Task: estimate the PBE0-D3(BJ)/SMD//B3LYP-D4 with no outer waters result for the aqueous conversion of [Fe(C2H3O2)(H2O)5]²⁺ (octahedral, sextet, ligand bound by 1 carboxyl O) to [Fe(C2H4O2)(OH)(H2O)4]²⁺ (octahedral, sextet, ligand bound by 1 carboxyl O, protonated at carboxyl O) (balanced by liquid water; ligand, in any protonation state: acetate) (remark: not checked against measurements).
Answer: standard Gibbs energy change (ΔG°, 25 °C) 1.0 kJ/mol

Task: estimate the ωB97M-V/SMD//B3LYP-D4 with 12 explicit outer waters and a learned potential's vibrations result for the aqueous conversion of [Cu(C2H3N3)2(H2O)3]²⁺ (square pyramidal, doublet, ligand bound by 2 ring N, protonated at ring N ×2) to [Cu(C2H3N3)2(H2O)4]²⁺ (octahedral, doublet, ligand bound by 2 ring N, protonated at ring N ×2) (balanced by liquid water; ligand, in any protonation state: 1,2,4-triazole) (remark: not checked against measurements; unsure by about 10 kJ/mol).
Answer: standard Gibbs energy change (ΔG°, 25 °C) 11.0 kJ/mol

Q: What does PBE0-D3(BJ)/SMD//B3LYP-D4 with no outer waters give for the aqueous conversion of [Ta(C3H2O4)(OH)3(H2O)] (distorted octahedral, singlet, ligand bound by 2 carboxyl O) to [Ta(C3H3O4)(OH)4(H2O)] (octahedral, singlet, ligand bound by 1 carboxyl O, protonated at carboxyl O) (balanced by liquid water; ligand, in any protonation state: malonate) (remark: not checked against measurements)?
A: The standard Gibbs energy change (ΔG°, 25 °C) is 11.4 kJ/mol.

Task: estimate the ωB97M-V/SMD//B3LYP-D4 with no outer waters result for the aqueous conversion of [La(C6H4O2)(H2O)7]⁺ (capped square antiprismatic, singlet, ligand bound by 2 phenolic O) to [La(C6H4O2)(H2O)6]⁺ (dodecahedral, singlet, ligand bound by 2 phenolic O) (balanced by liquid water; ligand, in any protonation state: catecholate) (remark: not checked against measurements).
Answer: standard Gibbs energy change (ΔG°, 25 °C) 1.7 kJ/mol

Q: What does r2SCAN-D4/SMD//B3LYP-D4 with no outer waters give for the aqueous conversion of [Zr(C3H2O4)(OH)3(H2O)]⁻ (distorted octahedral, singlet, ligand bound by 2 carboxyl O) to [Zr(C3H2O4)(OH)3(H2O)2]⁻ (octahedral, singlet, ligand bound by 1 carboxyl O) (balanced by liquid water; ligand, in any protonation state: malonate) (remark: not checked against measurements)?
A: The standard Gibbs energy change (ΔG°, 25 °C) is 16.2 kJ/mol.

Task: estimate the r2SCAN-D4/SMD//B3LYP-D4 with no outer waters result for the aqueous conversion of [Co(C3H10N2)(H2O)4]²⁺ (octahedral, quartet, ligand bound by 2 amine N) to [Co(C3H10N2)(H2O)3]²⁺ (trigonal bipyramidal, quartet, ligand bound by 2 amine N) (balanced by liquid water; ligand, in any protonation state: 1,3-diaminopropane) (remark: not checked against measurements).
Answer: standard Gibbs energy change (ΔG°, 25 °C) 11.4 kJ/mol

Task: estimate the r2SCAN-D4/SMD//B3LYP-D4 with no outer waters result for the aqueous conversion of [Y(C5H7O2)(H2O)6]²⁺ (dodecahedral, singlet, ligand bound by 2 carbonyl O) to [Y(C5H7O2)(H2O)7]²⁺ (tricapped trigonal prismatic, singlet, ligand bound by 2 carbonyl O) (balanced by liquid water; ligand, in any protonation state: acetylacetonate) (remark: not checked against measurements).
Answer: standard Gibbs energy change (ΔG°, 25 °C) 11.5 kJ/mol

Q: What does ωB97M-V/SMD//B3LYP-D4 with no outer waters give for the aqueous conversion of [Fe(C2H4NO2)(OH)(H2O)3]⁺ (octahedral, sextet, ligand bound by 1 amine N and 1 carboxyl O) to [Fe(C2H5NO2)(OH)2(H2O)3]⁺ (octahedral, sextet, ligand bound by 1 carboxyl O, protonated at amine N) (balanced by liquid water; ligand, in any protonation state: glycinate) (remark: not checked against measurements)?
A: The standard Gibbs energy change (ΔG°, 25 °C) is 17.6 kJ/mol.

Task: estimate the PBE0-D3(BJ)/SMD//B3LYP-D4 with no outer waters result for the transformation of the [AlF₂(OH)(H₂O)₃] octahedron into the [AlF₂(OH)(H₂O)₂] trigonal bipyramid in water (spin multiplicity 1 for both) (balancing H2O in the liquid state) (remark: not checked against measurements).
Answer: standard Gibbs energy change (ΔG°, 25 °C) -14.4 kJ/mol

Q: What does LC-ωPBE-D3(BJ)/SMD//B3LYP-D4 with no outer waters give for the aqueous conversion of [In(C2H3O2)(OH)(H2O)4]⁺ (octahedral, singlet, ligand bound by 1 carboxyl O) to [In(C2H3O2)(OH)(H2O)4]⁺ (pentagonal bipyramidal, singlet, ligand bound by 2 carboxyl O) (ligand, in any protonation state: acetate) (remark: not checked against measurements)?
A: The standard Gibbs energy change (ΔG°, 25 °C) is 8.3 kJ/mol.

Task: estimate the PBE0-D3(BJ)/SMD//B3LYP-D4 with no outer waters result for the aqueous conversion of [Zn(C2HO4)(H2O)4]⁺ (octahedral, singlet, ligand bound by 2 carboxyl O, protonated at carboxyl O) to [Zn(C2HO4)(H2O)5]⁺ (octahedral, singlet, ligand bound by 1 carboxyl O, protonated at carboxyl O) (balanced by liquid water; ligand, in any protonation state: oxalate) (remark: not checked against measurements).
Answer: standard Gibbs energy change (ΔG°, 25 °C) 5.9 kJ/mol

Q: What does PBE0-D3(BJ)/SMD//B3LYP-D4 with no outer waters give for the aqueous conversion of [Sn(OH)4(H2O)2] (distorted octahedral, singlet) to [Sn(OH)4] (tetrahedral, singlet) (balanced by liquid water) (remark: not checked against measurements)?
A: The standard Gibbs energy change (ΔG°, 25 °C) is 5.6 kJ/mol.

Q: What does LC-ωPBE-D3(BJ)/SMD//B3LYP-D4 with no outer waters give for the aqueous conversion of [Ge(H2O)4]²⁺ (distorted seesaw, singlet) to [Ge(H2O)3]²⁺ (trigonal pyramidal, singlet) (balanced by liquid water) (remark: not checked against measurements)?
A: The standard Gibbs energy change (ΔG°, 25 °C) is 2.9 kJ/mol.

Task: estimate the ωB97M-V/SMD//B3LYP-D4 with no outer waters result for the aqueous conversion of [Cu(NO3)2(H2O)2]⁻ (tetrahedral, singlet, ligand bound by 2 O) to [Cu(NO3)2(H2O)]⁻ (T-shaped, singlet, ligand bound by 2 O) (balanced by liquid water; ligand, in any protonation state: nitrate) (remark: not checked against measurements).
Answer: standard Gibbs energy change (ΔG°, 25 °C) -6.3 kJ/mol

Task: estimate the ωB97M-V/SMD//B3LYP-D4 with no outer waters result for the aqueous conversion of [Cu(C6H4NO2)(H2O)4]⁺ (octahedral, doublet, ligand bound by 1 carboxyl O and 1 ring N) to [Cu(C6H4NO2)(H2O)2]⁺ (square planar, doublet, ligand bound by 1 carboxyl O and 1 ring N) (balanced by liquid water; ligand, in any protonation state: picolinate) (remark: not checked against measurements).
Answer: standard Gibbs energy change (ΔG°, 25 °C) 12.0 kJ/mol

Q: What does PBE0-D3(BJ)/SMD//B3LYP-D4 with no outer waters give for the aqueous conversion of [YF3(OH)(H2O)2]⁻ (distorted octahedral, singlet) to [YF3(OH)(H2O)3]⁻ (capped trigonal prismatic, singlet) (balancing H2O in the liquid state) (remark: not checked against measurements)?
A: The standard Gibbs energy change (ΔG°, 25 °C) is 22.4 kJ/mol.

Q: What does ωB97M-V/SMD//B3LYP-D4 with no outer waters give for the aqueous conversion of [Ce(C10H12N2O8)(H2O)2]⁻ (distorted dodecahedral, doublet, ligand bound by 2 amine N and 4 carboxyl O) to [Ce(C10H12N2O8)(H2O)]⁻ (pentagonal bipyramidal, doublet, ligand bound by 2 amine N and 4 carboxyl O) (balanced by liquid water; ligand, in any protonation state: ethylenediaminetetraacetate) (remark: not checked against measurements)?
A: The standard Gibbs energy change (ΔG°, 25 °C) is 2.9 kJ/mol.

Task: estimate the ωB97M-V/SMD//B3LYP-D4 with no outer waters result for the aqueous conversion of [Ni(C6H6NO6)(H2O)2]⁻ (octahedral, triplet, ligand bound by 1 amine N and 3 carboxyl O) to [Ni(C6H6NO6)(H2O)]⁻ (square pyramidal, triplet, ligand bound by 1 amine N and 3 carboxyl O) (balanced by liquid water; ligand, in any protonation state: nitrilotriacetate) (remark: not checked against measurements).
Answer: standard Gibbs energy change (ΔG°, 25 °C) 20.9 kJ/mol

Task: estimate the LC-ωPBE-D3(BJ)/SMD//B3LYP-D4 with no outer waters result for the aqueous conversion of [MoO2(C2H5O2)(OH)(H2O)] (distorted octahedral, singlet, ligand bound by 1 alcohol O and 1 alcohol OH, protonated at coordinated alcohol O) to [MoO2(C2H5O2)(OH)] (trigonal bipyramidal, singlet, ligand bound by 1 alcohol O and 1 alcohol OH, protonated at coordinated alcohol O) (balanced by liquid water; ligand, in any protonation state: ethylene glycol) (remark: not checked against measurements).
Answer: standard Gibbs energy change (ΔG°, 25 °C) -2.2 kJ/mol

Task: estimate the ωB97M-V/SMD//B3LYP-D4 with no outer waters result for the aqueous conversion of [Cu(CH3O3S)(H2O)3] (roughly tetrahedral, singlet, ligand bound by 1 sulfuryl O) to [Cu(CH3O3S)(H2O)2] (T-shaped, singlet, ligand bound by 1 sulfuryl O) (balanced by liquid water; ligand, in any protonation state: methanesulfonate) (remark: not checked against measurements).
Answer: standard Gibbs energy change (ΔG°, 25 °C) -8.4 kJ/mol

Q: What does ωB97M-V/SMD//B3LYP-D4 with no outer waters give for the aqueous conversion of [Cu(H2PO4)2(H2O)4] (octahedral, doublet, ligand bound by 2 phosphoryl O, protonated at phosphoryl O ×4) to [Cu(H2PO4)2(H2O)3] (square pyramidal, doublet, ligand bound by 2 phosphoryl O, protonated at phosphoryl O ×4) (balanced by liquid water; ligand, in any protonation state: phosphate) (remark: not checked against measurements)?
A: The standard Gibbs energy change (ΔG°, 25 °C) is -3.3 kJ/mol.

Q: What does LC-ωPBE-D3(BJ)/SMD//B3LYP-D4 with no outer waters give for the aqueous conversion of [In(C2H4NO2)(H2O)4]²⁺ (octahedral, singlet, ligand bound by 1 O on N and 1 carbonyl O, protonated at amide N) to [In(C2H4NO2)(H2O)6]²⁺ (dodecahedral, singlet, ligand bound by 1 O on N and 1 carbonyl O, protonated at amide N) (balanced by liquid water; ligand, in any protonation state: acetohydroxamate) (remark: not checked against measurements)?
A: The standard Gibbs energy change (ΔG°, 25 °C) is 39.4 kJ/mol.

Task: estimate the PBE0-D3(BJ)/SMD//B3LYP-D4 with no outer waters result for the aqueous conversion of [Ba(H2PO4)(H2O)8]⁺ (tricapped trigonal prismatic, singlet, ligand bound by 1 phosphoryl O, protonated at phosphoryl O ×2) to [Ba(H2PO4)(H2O)7]⁺ (square antiprismatic, singlet, ligand bound by 1 phosphoryl O, protonated at phosphoryl O ×2) (balanced by liquid water; ligand, in any protonation state: phosphate) (remark: not checked against measurements).
Answer: standard Gibbs energy change (ΔG°, 25 °C) -8.6 kJ/mol

Task: estimate the PBE0-D3(BJ)/SMD//B3LYP-D4 with no outer waters result for the aqueous conversion of [Cu(C5H8NO2)(H2O)] (distorted T-shaped, singlet, ligand bound by 1 amine N and 1 carboxyl O) to [Cu(C5H8NO2)(H2O)2] (seesaw, singlet, ligand bound by 1 amine N and 1 carboxyl O) (balanced by liquid water; ligand, in any protonation state: L-prolinate) (remark: not checked against measurements).
Answer: standard Gibbs energy change (ΔG°, 25 °C) 16.3 kJ/mol